Calculations on HfZr2N (space group C2) with PET-OMat-S (machine-learned potential) yield a bulk elastic modulus of 140 GPa. With r2SCAN+SOC, we obtain for W2GaC (space group Cm) a computed band gap Eg of 0.00 eV. With r2SCAN+rVV10, we obtain for WMo2SSe5 (space group Cm) (remark: doubtful) a me* of 0.62 mₑ. With LDA, we obtain for CoAl2 (space group Fm-3m) (remark: without LO-TO splitting) a highest-frequency Γ mode without LO–TO splitting of 334 1/cm. With r2SCAN, we obtain for MgZnS2 (space group I-42d) (at 2 GPa) (remark: without LO-TO splitting) a highest-frequency Γ mode without LO–TO splitting of 372 1/cm. Calculations on BaAgN2 (space group P4/mmm) (on the lattice of BaAgO2) with HSE06 yield a mean density of states in a window of roughly ±0.2 eV centred on EF of 0.836 states/eV per atom and a Fermi velocity averaged over the Fermi surface of 2.950 10⁵ m/s. Calculations on C2INO (space group P-1) (on the lattice of C2BrNO) with DD-RSH-CAM yield a computed band gap Eg of 4.99 eV. With HSE06, we obtain for ordered Ca2SnTe1.5Se1.5 (space group C2/m) a formation energy from the elements of -1.41 eV/atom. With PBEsol, we obtain for ZrTi2AgN (space group P4/mmm) (+1% uniaxial strain along [110]) a frequency of the lowest Γ-point optical mode (negative values denote imaginary frequencies) of 119.2 1/cm. With LDA, we obtain for cesium lead iodide (space group I4/mcm) (remark: without LO-TO splitting) a highest-frequency Γ mode without LO–TO splitting of 121 1/cm. With LDA, we obtain for Mn3Co (space group Pm-3m) (at the lattice parameters of Mn3Ir) a mean density of states in a window of roughly ±0.2 eV centred on EF of 1.546 states/eV per atom, a Fermi velocity averaged over the Fermi surface of 2.568 10⁵ m/s, a largest atomic spin magnetic moment of 0.000 Bohr magnetons and a spin polarisation of the electronic states near the Fermi level of -21.12 %. With OFR2, we obtain for NiAuBi2 (space group P-3m1) (at the lattice parameters of NiAuSn2) (remark: doubtful) a Fermi velocity averaged over the Fermi surface of 7.644 10⁵ m/s.